Simulation summary

Q: What does PW6B95-D3(BJ)//ωB97X-D3(BJ) give for the homogeneous gas-phase CuCl + GeH₃ reaction producing a free copper atom plus GeH₃Cl (remark: the same calculation in ωB97M-V missed its lab check on activation energies)?
A: The activation enthalpy at 298 K (from separated reactants, doublet path) is -49.1 kJ/mol.

Task: estimate the r2SCAN-D4//ωB97X-D3(BJ) result for the bimolecular gas-phase exchange Ga(C₂H₅)₃ + SiCl(CH₃)₃ → Ga(C₂H₅)₂Cl + Si(CH₂CH₃)(CH₃)₃ (remark: not checked against measurements).
Answer: activation enthalpy at 298 K (from separated reactants, singlet path) 102.5 kJ/mol

Q: What does PBE0-D3(BJ)//ωB97X-D3(BJ) give for the bimolecular gas-phase exchange WHF₅ + SiH₄ → WH₂F₄ + SiH₃F (remark: not checked against measurements)?
A: The activation enthalpy at 298 K (from separated reactants, singlet path) is 20.5 kJ/mol.

Task: estimate the r2SCAN-D4//ωB97X-D3(BJ) result for the gas-phase silylation GeH4 + SiHCl3 → GeH3SiCl3 + H2 (remark: not checked against measurements).
Answer: activation enthalpy at 298 K (from separated reactants, singlet path) 250.4 kJ/mol

Q: What does PBE0-D3(BJ)//ωB97X-D3(BJ) give for the gas-phase conversion of ReF₆ to ReF₅I via protonolysis by HI with release of HF (remark: the same calculation in ωB97M-V missed its lab check on activation energies; strong spin-orbit coupling is left out)?
A: The activation enthalpy at 298 K (from separated reactants, doublet path) is 103.1 kJ/mol.

Q: What does r2SCAN-D4//ωB97X-D3(BJ) give for the gas-phase oxidative addition TaHCp2 + Si2H6 → TaH(SiH3)2Cp2 (remark: the same calculation in ωB97M-V missed its lab check on activation energies; spin-contaminated; strong spin-orbit coupling is left out)?
A: The activation enthalpy at 298 K (from separated reactants, singlet path) is 28.1 kJ/mol.

Task: estimate the PBE0-D3(BJ)//ωB97X-D3(BJ) result for the silyl-transfer reaction ScCl₃ + Si₂Cl₆ → Sc(SiCl₃)Cl₂ + SiCl₄ in the gas phase (remark: not checked against measurements; the saddle lies below the separated products).
Answer: activation enthalpy at 298 K (from separated reactants, singlet path) 60.3 kJ/mol

Task: estimate the PW6B95-D3(BJ)//ωB97X-D3(BJ) result for the gas-phase reaction Hf(CH3)2Cp2 + SiH(NH2)3 → HfH(CH3)2Cp + Si(NH2)3(cyclo[CHCHCHCHCH]) (second reactant: a molecular model of a hydride on nitride; surface modeled: silicon nitride) (remark: not checked against measurements; the saddle lies below the separated products; another of the model's groups binds in the highest saddle, which may lie too low).
Answer: activation enthalpy at 298 K (from separated reactants, singlet path) 131.0 kJ/mol

Q: What does PBE0-D3(BJ)//ωB97X-D3(BJ) give for the bimolecular gas-phase exchange SnCl₄ + GeH₄ → SnHCl₃ + GeH₃Cl (remark: not checked against measurements)?
A: The activation enthalpy at 298 K (from separated reactants, singlet path) is 130.7 kJ/mol.

Q: What does ωB97M-V//ωB97X-D3(BJ) give for the gas-phase protolysis Ti(N(CH3)2)4 + H2O2 → Ti(N(CH3)2)3(OOH) + HN(CH3)2 (remark: this method missed its lab check on activation energies; part of the path wasn't followed, so the barrier may be higher)?
A: The activation enthalpy at 298 K (from separated reactants, singlet path) is -24.8 kJ/mol.

Task: estimate the PW6B95-D3(BJ)//ωB97X-D3(BJ) result for the gas-phase oxygen transfer CuI + N2O → CuOI + N2 (remark: the same calculation in ωB97M-V missed its lab check on activation energies; spin-contaminated; a lower saddle may exist; a far lower saddle may exist).
Answer: activation enthalpy at 298 K (from separated reactants, singlet path) 116.0 kJ/mol

Task: estimate the CCSD(T)//PBE0-D3(BJ) result for the gas-phase reaction RhO2 → Rh + O2 (remark: the same calculation in ωB97M-V missed its lab check on main-group barriers; the saddle lies below the separated products; a large T1 diagnostic; the program warned about an electronic state).
Answer: activation enthalpy at 298 K (one step) 329.5 kJ/mol

Task: estimate the PBE0-D3(BJ)//ωB97X-D3(BJ) result for the gas-phase conversion of SiH₂ClOH to SiH₂(OH)₂ via protonolysis by H₂O with release of HCl (remark: the same calculation in ωB97M-V missed its lab check on activation energies).
Answer: activation enthalpy at 298 K (from separated reactants, singlet path) 60.5 kJ/mol

Task: estimate the PW6B95-D3(BJ)//ωB97X-D3(BJ) result for the gas-phase conversion of Nb(CH₃)₃Cl₂ to Nb(CH₃O)(CH₃)₃Cl via protonolysis by CH₃OH with release of HCl (remark: the same calculation in ωB97M-V missed its lab check on activation energies).
Answer: activation enthalpy at 298 K (from separated reactants, singlet path) 19.6 kJ/mol

Q: What does PBE0-D3(BJ)//ωB97X-D3(BJ) give for the gas-phase protolysis TiCl3F + HCl → TiCl4 + HF (remark: the same calculation in ωB97M-V missed its lab check on activation energies)?
A: The activation enthalpy at 298 K (from separated reactants, singlet path) is 48.4 kJ/mol.

Q: What does r2SCAN+rVV10//PBE0-D3(BJ) give for the gas-phase reaction Zn(C2H5)2 → ZnH(C2H5) + C2H4 (remark: the same calculation in ωB97M-V missed its lab check on main-group barriers)?
A: The activation enthalpy at 298 K (one step) is 168.4 kJ/mol.

Q: What does PBE0-D3(BJ)//ωB97X-D3(BJ) give for the bimolecular gas-phase abstraction step NH₂ + Nb(CH₃)₃Cl₂ → NH₃ + Nb(CH₂)(CH₃)₂Cl₂ (remark: the same calculation in ωB97M-V missed its lab check on activation energies)?
A: The activation enthalpy at 298 K (from separated reactants, doublet path) is 7.2 kJ/mol.

Task: estimate the PBE0-D3(BJ)//ωB97X-D3(BJ) result for the gas-phase protolysis W(OH)2Cl4 + H2O → W(OH)3Cl3 + HCl (remark: the same calculation in ωB97M-V missed its lab check on activation energies).
Answer: activation enthalpy at 298 K (from separated reactants, singlet path) 64.1 kJ/mol

Q: What does ωB97M-V//ωB97X-D3(BJ) give for the bimolecular gas-phase exchange Sn(CH₃)₂Cl₂ + Al(CH₃)₃ → Sn(CH₃)₃Cl + Al(CH₃)₂Cl (remark: not checked against measurements)?
A: The activation enthalpy at 298 K (from separated reactants, singlet path) is 3.8 kJ/mol.

Task: estimate the CCSD(T)//ωB97X-D3(BJ) result for the bimolecular gas-phase exchange GaF₃ + SiH(CH₃)₃ → GaHF₂ + SiF(CH₃)₃ (remark: not checked against measurements; its basis overbinds saddles with such heavy atoms, so the barrier is probably too low).
Answer: activation enthalpy at 298 K (from separated reactants, singlet path) -16.5 kJ/mol

Task: estimate the PBE0-D3(BJ)//ωB97X-D3(BJ) result for the silyl-transfer reaction HfF₄ + SiHCl₃ → Hf(SiCl₃)F₃ + HF in the gas phase (remark: not checked against measurements; the saddle lies below the separated products).
Answer: activation enthalpy at 298 K (from separated reactants, singlet path) 185.1 kJ/mol

Task: estimate the PW6B95-D3(BJ)//ωB97X-D3(BJ) result for the gas-phase protolysis MoH2Cp2 + CH3CH(CH3)OH → MoH(CH3CH(CH3)O)Cp2 + H2 (remark: the same calculation in ωB97M-V missed its lab check on activation energies).
Answer: activation enthalpy at 298 K (from separated reactants, singlet path) 220.2 kJ/mol

Task: estimate the PBE0-D3(BJ)//ωB97X-D3(BJ) result for the gas-phase conversion of AlH(CH₃)(OH) to AlH(OH)₂ via protonolysis by H₂O with release of CH₄ (remark: the same calculation in ωB97M-V missed its lab check on activation energies).
Answer: activation enthalpy at 298 K (from separated reactants, singlet path) -16.7 kJ/mol

Q: What does CCSD(T)//ωB97X-D3(BJ) give for vapor-phase SiH₂Cl₂ addition to MoOCl₃ producing Mo(SiH₂ClO)Cl₄ (remark: not checked against measurements; its basis overbinds saddles with such heavy atoms, so the barrier is probably too low)?
A: The activation enthalpy at 298 K (from separated reactants, doublet path) is 63.8 kJ/mol.

Q: What does ωB97M-V//ωB97X-D3(BJ) give for the gas-phase protolysis InHF2 + H2 → InH2F + HF (remark: this method missed its lab check on activation energies)?
A: The activation enthalpy at 298 K (from separated reactants, singlet path) is 77.0 kJ/mol.

Q: What does r2SCAN-D4//ωB97X-D3(BJ) give for the bimolecular gas-phase exchange InF₃ + SiH(CH₃)₃ → InHF₂ + SiF(CH₃)₃ (remark: not checked against measurements)?
A: The activation enthalpy at 298 K (from separated reactants, singlet path) is -35.7 kJ/mol.

Task: estimate the r2SCAN-D4//ωB97X-D3(BJ) result for the bimolecular gas-phase exchange GeH₃Cl + SiH₄ → GeH₄ + SiH₃Cl (remark: not checked against measurements).
Answer: activation enthalpy at 298 K (from separated reactants, singlet path) 171.7 kJ/mol

Q: What does PBE0-D3(BJ)//ωB97X-D3(BJ) give for the gas-phase conversion of RuHF₄ to RuH₂F₃ via protonolysis by H₂ with release of HF (remark: the same calculation in ωB97M-V missed its lab check on activation energies; spin-contaminated)?
A: The activation enthalpy at 298 K (from separated reactants, doublet path) is 178.7 kJ/mol.

Q: What does CCSD(T)//ωB97X-D3(BJ) give for the bimolecular gas-phase abstraction step CH₃ + B(CH₃)₃ → CH₄ + B(CH₂)(CH₃)₂ (remark: the same calculation in ωB97M-V missed its lab check on activation energies)?
A: The activation enthalpy at 298 K (from separated reactants, doublet path) is 40.5 kJ/mol.

Task: estimate the PW6B95-D3(BJ)//ωB97X-D3(BJ) result for the gas-phase conversion of GeCl₂(OH)₂ to GeCl(OH)₃ via protonolysis by H₂O with release of HCl (remark: the same calculation in ωB97M-V missed its lab check on activation energies; part of the path wasn't followed, so the barrier may be higher).
Answer: activation enthalpy at 298 K (from separated reactants, singlet path) 48.2 kJ/mol

Task: estimate the r2SCAN-D4//ωB97X-D3(BJ) result for the bimolecular gas-phase abstraction step CH₃ + Si(OCH₃)₄ → CH₄ + Si(OCH₂)(OCH₃)₃ (remark: the same calculation in ωB97M-V missed its lab check on activation energies).
Answer: activation enthalpy at 298 K (from separated reactants, doublet path) 27.7 kJ/mol

Q: What does CCSD(T)//ωB97X-D3(BJ) give for the homogeneous gas reaction in which RhCl(PF₃) oxidatively adds CH₃OH to afford RhH(CH₃O)Cl(PF₃) (remark: the same calculation in ωB97M-V missed its lab check on activation energies; its basis overbinds saddles with such heavy atoms, so the barrier is probably too low)?
A: The activation enthalpy at 298 K (from separated reactants, singlet path) is -12.9 kJ/mol.